Simulation summary

Within r2SCAN, RbGd$_{2}$CuSeS$_{3}$ (space group Cmcm) is found to have an electrons per atom (filled shells, Rb 4p) of 6.0, a band centre from the valence band top (filled shells, Rb 4p) of -10.81 eV, an electrons per atom (filled shells, Gd 5d) of 1.8, an electrons per atom (filled shells, Gd 4f) of 7.1, a band centre from the valence band top (filled shells, Gd 4f) of -5.15 eV and an electrons per atom (filled shells, Cu 3d) of 9.7.

S$_{4}$Br$_{2}$O$_{15}$ (space group P1) was studied in r2SCAN+rVV10, where its electron mass (along b) equals 0.52 m_e and its electron mass (at 15° from c) equals 24 m_e.

Within r2SCAN, Ca$_{2}$PtAs$_{2}$ (space group C2/m) is found to have a states at the Fermi level per eV per atom of its element (Ca 3d) of 0.22, a states at the Fermi level per eV per atom of its element (Pt 5d) of 0.15, a states at the Fermi level per eV per atom of its element (As 4s) of 0.032 and a states at the Fermi level per eV per atom of its element (As 4p) of 0.31.

Within r2SCAN+rVV10, Yb(OH)$_{2}$Cl (space group Pnma) is found to have an elastic constant (C44) of 54.4 GPa, an elastic constant (C55) of 21.7 GPa and an elastic constant (C66) of 33.7 GPa.

Cs2Pd2USe4 (space group C2/m) was studied in r2SCAN+rVV10, where its electrons per atom (filled shells, Cs 5p) equals 6.0, its band centre from the Fermi level (filled shells, Cs 5p) equals -9.24 eV, its electrons per atom (filled shells, Pd 4d) equals 9.2, its band centre from the Fermi level (filled shells, Pd 4d) equals -2.45 eV, its electrons per atom (filled shells, U 6d) equals 2.5 and its electrons per atom (filled shells, U 5f) equals 2.9.

Nb$_{4}$C$_{2}$SbP (space group P$\bar{6}$m2) was studied in r2SCAN, where its interband ε2 (3 eV) equals 13 and its interband ε2 (5 eV) equals 12.

Within r2SCAN, V$_{6}$Mo$_{3}$Ru (space group P2$_{1}$/m) is found to have a states at the Fermi level of 0.61 per eV per atom.

Within r2SCAN+rVV10 shifted to the HSE06 gap, K$_{2}$AgVSe$_{4}$ (space group Fddd) is found to have a refractive index at long wavelengths of 2.46, an electronic permittivity of 6.07, a refractive index at 589 nm of 3.03, a birefringence at long wavelengths of 0.129, a birefringence at 589 nm of 0.183 and an onset of direct absorption at 1 per μm of 2.05 eV.

Within r2SCAN, Ag$_{2}$BiSnSe$_{4}$ (space group R3m) is found to have an absorption of a small sphere in water (400 to 700 nm) of 9.1 μm²/μm³ and an absorption of a small sphere in water (700 to 1350 nm) of 3.4 μm²/μm³.

Within r2SCAN, La$_{4}$Rh$_{3}$ (space group I$\bar{4}$3d) is found to have an electrons per atom (filled shells, La 5d) of 2.1, a band centre from the Fermi level (filled shells, La 5d) of -2.09 eV, an electrons per atom (filled shells, La 4f) of 0.2, a band centre from the Fermi level (filled shells, La 4f) of -1.94 eV, an electrons per atom (filled shells, Rh 4d) of 8.4 and a band centre from the Fermi level (filled shells, Rh 4d) of -2.32 eV.

Within r2SCAN, SrYAgS$_{3}$ (space group Pnma) is found to have a field gradient Vzz (Y) of 2.12 ×10²¹ V/m² and a field gradient's asymmetry (Y) of 0.85.

Ta$_{6}$W$_{5}$Rh (space group Immm) was studied in r2SCAN, where its theoretical band gap with spin-orbit coupling equals 0.00 eV.

Mg$_{3}$Ag$_{6}$In$_{2}$ (space group C2/m) was studied in r2SCAN, where its unscreened plasma energy of free electrons equals 6.30 eV, its least unscreened plasma energy over polarisations equals 5.81 eV, its lowest plasmon equals 9.45 eV, its plasmonic quality −ε1/ε2 at 633 nm equals 0.46, its sunlight absorbed by an opaque piece equals 25 % and its daylight through a 10 nm film equals 18 %.

Within r2SCAN+rVV10, CsCdNpSe3 (space group Cmcm) is found to have a hole mass (along a) of 0.36 m_e, a hole mass (along b) of 23 m_e and a hole mass (along c) of 24 m_e.

PdPt$_{6}$Sb (space group P4/mmm) was studied in r2SCAN, where its mean Bader charge (Pd) equals 0.16 e, its mean Bader charge (Pt) equals -0.21 e and its mean Bader charge (Sb) equals 1.10 e.

MnRh$_{5}$ (space group Amm2) was studied in r2SCAN, where its resistivity times mean free path along worst axis equals 12.2 ×10⁻¹⁶ Ω m².